Formula	Case	Method	Remark	Result
pair of neutral Cu and Sb atoms in vacuum	putative electronic ground state	scalar-relativistic r2SCAN	-	ΔE from the lowest to the next-lowest electronic configuration found at R = 1.3 Å 0.22 eV; ΔE from the lowest to the next-lowest electronic configuration found at R = 1.4 Å 0.72 eV
antipolar Pbca phase of Hf0.5Zr0.5O2 with 25% Ce substitution on the cation sublattice	zero external stress, random alloy modelled by one Hf12Zr12Ce8O64 SQS	DFT-PBEsol	not checked against measurements	energy above the polar orthorhombic phase (Pca2_1) 2.4 meV per formula unit
Al atom inserted into amorphous HfO2	net charge +1, mean of the cells	RPA on r2SCAN's orbitals	not checked against measurements; a learned potential made the glass; charge or spin leaves the guest in some cells; may be too low, as a lower state was found; a lower path may be missing; from 1 of 4 cells	ΔE_m relative to r2SCAN for migration 10 Å from the lowest site 0.13 eV
(10-14) surface of NiCl2	reaction Ni(OH)2* → Ni vacancy + Ni(OH)2(g) at a top Ni atom (originally bonded to 5 Cl), 1.44 nm^2 surface supercell	HSE06-D3(BJ)//r2SCAN+rVV10	not checked against measurements	E_des of the etch product 4.18 eV
In in place of Al at the 180° domain wall on (10-10) in wurtzite AlN	the zigzag inversion boundary IDB*, charge 0, one defect per 93 Å² of wall, wall moving held flat	r2SCAN+rVV10	not checked against measurements	energy barrier for the domain wall to step through the defect in the easier direction 3.341 eV; barrier to the wall stepping through the defect in the less favorable direction 3.420 eV; overall activation energy for the domain wall to cross the defect, easier direction 3.504 eV; overall energy barrier for the domain wall to pass the defect, harder direction 3.511 eV; ΔE‡ for motion of the undefected domain wall, same area of wall 3.109 eV
NH2/NH3-terminated AlN(0001), with NH2 on 3/4 and NH3 on 1/4 of the topmost Al atoms	dicarbonyl(methylcyclopentadienyl)(nitrosyl)molybdenum adsorbed, supercell area 1.00 nm², p_gas = 10 Pa	transition-state theory on HSE06-D3(BJ)//r2SCAN+rVV10	not checked against measurements; the polar slab has an unscreened field	log10 θ_eq of the intact molecule at 250 °C, neglecting reactions -7.5
reaction C2Cl4(g) + e⁻ → CCl2CCl⁺(g) + Cl(g) + 2e⁻	parent molecule: tetrachloroethylene	CCSD(T)//ωB97X-D3(BJ)	-	thermochemical threshold at 0 K 12.62 eV
clean Pt(111) surface	reaction MoCp2H2 → MoH2(C5H5)* + C5H5* (MoCp2H2 = bis(cyclopentadienyl)dihydridomolybdenum), simulation cell cross-section 1.07 nm²	rev-vdW-DF2//r2SCAN+rVV10	not checked against measurements; its electronic state is in doubt; the path was followed in a higher electronic state	ΔE, separated reactants → adsorbed products -3.17 eV